{"compound": "(Al, F) co-doped rutile TiO₂ with 1 Al replacing Ti and 1 F replacing O in 8 formula units", "system": "(110)-oriented film constrained to the RuO₂ lattice, most stable arrangement tested, Cm phase, ideal rutile frame with a ≤ b, single-domain state at fixed strain and 0 K", "method": "r²SCAN+rVV10 with PBEsol's Born charges and ε∞", "remark": "this method missed its lab check; seems to include a switch that may be irreversible; the cell is polar, so this may be a frozen ferroelectric's response; r2SCAN+rVV10 missed a lab check of how strain shifts anatase's soft mode; undoped rutile TiO2 comes out much too soft", "induced polarization along the film normal at E = 1 MV/cm (softer bias polarity) [μC cm⁻²]": 17.05, "out-of-plane energy storage density at 1 MV/cm (softer polarity) [J/cm³]": 7.75}
{"compound": "Hf-substituted rutile TiO₂ (1 Hf_Ti per 8-f.u. cell)", "system": "(110) film clamped to the lattice of SnO2, space group P1, the ideal rutile cell's axes a ≤ b, single domain at 0 K and fixed strain", "method": "PBEsol", "remark": "the same calculation in r2SCAN+rVV10 missed its lab check; functionals give different space groups; for one orientation of the dopants; seems to include a switch that may be irreversible; the cell is polar, so this may be a frozen ferroelectric's response; r2SCAN+rVV10 missed a lab check of how strain shifts anatase's soft mode; undoped rutile TiO2 comes out much too soft", "induced polarization along the film normal at E = 1 MV/cm (softer bias polarity) [μC cm⁻²]": 9.58, "out-of-plane energy storage density at 1 MV/cm (softer polarity) [J/cm³]": 2.80}
{"compound": "SrTiO₃ (perovskite, 4 f.u. cell, 3 Ba in place of Sr)", "system": "lowest arrangement found, (111) film at -2% biaxial strain, space group Pm, pseudocubic axes a ≤ b ≤ c, single domain at 0 K and fixed strain", "method": "r²SCAN+rVV10 with PBEsol's Born charges and ε∞", "remark": "this method missed its lab check; functionals disagree on how polar it is; for one orientation of the dopants; seems to include a switch that may be irreversible; the cell is polar, so this may be a frozen ferroelectric's response; r2SCAN+rVV10 missed a lab check of how strain shifts anatase's soft mode; omits the quantum motion that keeps real SrTiO3 non-polar", "induced polarization along the film normal at E = 1 MV/cm (softer bias polarity) [μC cm⁻²]": 59.63, "out-of-plane energy storage density at 1 MV/cm (softer polarity) [J/cm³]": 2.50}
{"compound": "rutile-structured TiO₂ with 2 gallium substituted for titanium and 1 missing oxygen atom per 8 formula units", "system": "most stable configuration found, (101)-oriented film coherently strained on IrO₂, P1 symmetry, axes of the ideal rutile cell, monodomain, 0 K, fixed strain", "method": "r²SCAN+rVV10 with PBEsol's Born charges and ε∞", "remark": "this method missed its lab check; for one orientation of the dopants; r2SCAN+rVV10 missed a lab check of how strain shifts anatase's soft mode; undoped rutile TiO2 comes out much too soft", "induced polarization along the film normal at E = 1 MV/cm (softer bias polarity) [μC cm⁻²]": 7.04, "out-of-plane energy storage density at 1 MV/cm (softer polarity) [J/cm³]": 3.59}